hexagonal SnMo4PN2 in P-6m2, no. 187 | r2SCAN+SOC | formation energy per atom: -0.19 eV/atom
Sr2MnO3 in Immm, on the lattice of Sr2CuO3 | PBEsol (remark: without LO-TO splitting) | highest-frequency Γ mode without LO–TO splitting: 525 cm⁻¹
trigonal Zn5HgS5Se in P3m1, no. 156 | HSE06 | calculated energy band gap: 1.87 eV
orthorhombic CuRhRuNb in Pmmm, no. 47 | PBEsol+DMFT | largest long-lived d-shell local moment in the paramagnetic state: 0.191 μB | highest instantaneous on-site magnetic moment of the d electrons: 1.704 μB | mass enhancement m*/m: 1.183
tetragonal MoTiCN in I-4m2, no. 119 | PET-MAD-S 1.6 (machine-learned potential) | V/N: 10.0 Å^3/atom
Ta2W3C5 in Amm2 | PBEsol | V/N: 10.7 Å^3/atom
monoclinic NbSc2SiO7 in Cm, no. 8, in the unit cell of Sc2NbVO7 | PBEsol (remark: doubtful: a missing or small moment may come from starting with too little spin, or none) | DOS within ~0.4 eV of EF: 0.374 states/eV per atom
tetragonal BiCa2K2As in P4mm, no. 99, (001)-plane biaxial strain: +0.75% | optB88-vdW | calculated minimum direct band gap: 1.081 eV
LiCu2BiS4 in I-42m, +1.5% biaxial strain in the (001) plane | PBEsol | softest optical mode frequency at q = 0 (negative if unstable): 66.57 cm⁻¹
tetragonal NbHfO4 in I-4m2, no. 119, at p = 4 GPa | r²SCAN | unit-cell edge length a: 3.973 Å | cell parameter along the c axis: 10.12 Å | density ρ: 6.976 g cm⁻³ | avg. NN distance rNN: 2.034 Å | smallest first-neighbour distance of hafnium: 2.040 Å | first-shell Hf bond distance (max.): 2.120 Å
rhombohedral ZnK2Cs2P2 in R-3m, no. 166, (11-20)-plane biaxial strain: +1.5% | PET-MAD-S 1.6 (machine-learned potential) | V/N: 39.2 Å^3/atom
rhombohedral BiCsSTe in R3m, no. 160 | HSE06 (remark: without LO-TO splitting) | highest-frequency Γ mode without LO–TO splitting: 205 cm⁻¹
KRb3Ag2Sb2 in Pm | PBEsol | formation energy per atom: -0.36 eV/atom
rhombohedral Pt3STe4Se in R3, no. 146 | SCAN+rVV10 | formation energy per atom: -0.50 eV/atom
MgHgSi2Sb4 in I-4 | r²SCAN | me*: 0.05 m₀
hexagonal AuNb4C2S in P-6m2, no. 187 | PBEsol (remark: without LO-TO splitting) | highest-frequency Γ mode without LO–TO splitting: 659 cm⁻¹
orthorhombic CdMg2O3 in Immm, no. 71 | SevenNet-0 (machine-learned potential) | formation energy per atom: -2.10 eV/atom
rhombohedral ZnHg2PbTe4 in R3m, no. 160, in the unit cell of CdHg2ZnTe4 | HSE06 | calculated minimum direct band gap: 1.096 eV
monoclinic Mg3NCl2I in Pm, no. 6 | r2SCAN+rVV10 | softest optical mode frequency at q = 0 (negative if unstable): 62.60 cm⁻¹
monoclinic Li2GeSe3 in Cc, no. 9 | HSE06 | calculated minimum direct band gap: 2.682 eV
monoclinic AlInSSe in Pm, no. 6 | PET-MAD-S 1.6+D3(BJ) (machine-learned potential) (remark: without LO-TO splitting) | highest-frequency Γ mode without LO–TO splitting: 434 cm⁻¹
rhombohedral Ga3In2Sb5 in R3m, no. 160 | PBEsol | Debye temperature ΘD from the average sound velocity: 221.6 K
LaNiCuGa in R3m | HSE03 | B0: 80 GPa
orthorhombic Ru2WNbTa2 in Cmmm, no. 65 | PBEsol | formation energy per atom: -0.26 eV/atom
orthorhombic PdV in Pmma, no. 51 | LDA | DOS within ~0.2 eV of EF: 1.224 states/eV per atom | ⟨vF⟩: 2.737 10⁵ m/s
tetragonal CaC4S4 in I41/amd, no. 141 | SevenNet-0+D3(BJ) (machine-learned potential) (remark: without LO-TO splitting) | highest-frequency Γ mode without LO–TO splitting: 2055 cm⁻¹
monoclinic Bi3SbSe4Te2 in Cm, no. 8 | rVV10 | formation energy per atom: -0.30 eV/atom
cubic Cu2Ge in Fm-3m, no. 225 | HISS | DOS within ~0.2 eV of EF: 0.300 states/eV per atom | ⟨vF⟩: 13.11 10⁵ m/s
TiAu4Al in Cmmm | PBEsol | DOS within ~0.2 eV of EF: 0.288 states/eV per atom | polycrystalline shear modulus in the Voigt-Reuss-Hill approximation: 48.32 GPa | modulus of elasticity (Hill average): 132.4 GPa | polycrystalline Poisson's ratio ν (Hill average): 0.370 | aggregate compressional wave velocity VP: 3.997 km s⁻¹ | isotropic aggregate VS: 1.813 km s⁻¹
rhombohedral Mn2Mg2S3Se in R3m, no. 160 | PBEsol (remark: not the ground state) | polycrystalline shear modulus in the Voigt-Reuss-Hill approximation: 15.44 GPa | modulus of elasticity (Hill average): 42.63 GPa | elastic stiffness c11: 86.64 GPa | elastic stiffness c12: 50.09 GPa | elastic stiffness c13: 43.39 GPa | elastic stiffness c33: 87.83 GPa
trigonal In6P3AsSb2 in P3m1, no. 156, -1% [1-100] uniaxial strain | r²SCAN | unit-cell edge length a: 4.322 Å | cell parameter along the c axis: 21.44 Å | density ρ: 5.231 g cm⁻³ | avg. NN distance rNN: 2.611 Å | smallest first-neighbour distance of indium: 2.550 Å | first-shell In bond distance (max.): 2.829 Å
trigonal Ti2Si3C5 in P3m1, no. 156 | PBEsol | B0: 197 GPa